Calculated properties

* CaCo2Si2, (100) slab, about 10 Å thick, with Pd for the outermost Co: HISS work function 4.03 eV
* Sn5SSe4 (I4/mmm), (100) surface, 6.3 Å film: DFT-HSE06 work function 4.18 eV
* Rh2PdSi2 (P4/mbm), (101) slab, 10.3 Å film: N12 work function 4.46 eV
* ZrAuCu (I4mm), (100) slab, 6.8 Å film: DFT-HSE06 work function 3.68 eV
* RuRh3 (I4/mmm), (100) slab, 5.7 Å film: WC work function 4.98 eV
* CaPtZn3 (Cmcm), (110) slab, 10.3 Å film: DFT-HSE06 work function 3.95 eV
* HfMnAu4 (P4/mmm), (110) slab, 9.8 Å film: DFT-r2SCAN work function 4.63 eV
* TaW2Mo4 (I4mm), (110) slab, 4.5 Å film: DFT-r2SCAN work function 4.53 eV
* ordered Hf0.25Zr0.5Ti0.25Te2 (P2/m), ultrathin sheet, 1 layer: r2SCAN+D3(BJ) work function 4.91 eV
* Fe2Co2Pd, (101) film, about 11 Å thick (on the ordered crystal's own axes), with Mn for the outermost Co: DFT-PBEsol work function 4.07 eV
* SnGe3 (R-3), (11-20) surface, 10.3 Å film: DFT-HSE06 work function 4.65 eV
* L12 TiPd3, (311) slab, 4.7 Å film: DFT (LDA) work function 4.63 eV
* Hf3CuC (Cmcm), (110) slab, 6.3 Å film: HSE12 work function 3.13 eV
* CeAu4Zn2 (I4/mmm), (100) surface, 3.5 Å film: rVV10 work function 4.94 eV
* LaPdSn (Pnma), (001) slab, 4.0 Å film: DFT-PBEsol work function 2.77 eV
* TiRh2Al (I4/mmm), (100) surface, 6.2 Å film: mBEEF work function 4.54 eV
* Ca5Pb3 (P6_3/mcm), (10-11) slab, 5.2 Å film: DFT-PBEsol work function 3.03 eV
* Sc5Bi4Te (I4/m), (110) slab, 13.2 Å film: HISS work function 3.72 eV
* Ti2CrAg (P4/mmm), (110) surface, 8.5 Å film: DFT (LDA) work function 4.46 eV
* SrHfPt (P4/nmm), (100) slab, 4.7 Å film: MS0 work function 2.35 eV
* Sr2Pt2Al3 (C2/m), (100) slab, 14.6 Å film: DFT-HSE06 work function 2.97 eV
* Au5Zn4Al (P4/mmm), (110) slab, 8.9 Å film: HISS work function 4.82 eV
* Sr2PbGe2 (Cmmm), (100) slab, 6.0 Å film: DFT-HSE06 work function 3.36 eV
* Hf2Ti3CN4 (I4mm), (110) surface, 4.4 Å film: DFT-PBEsol work function 2.88 eV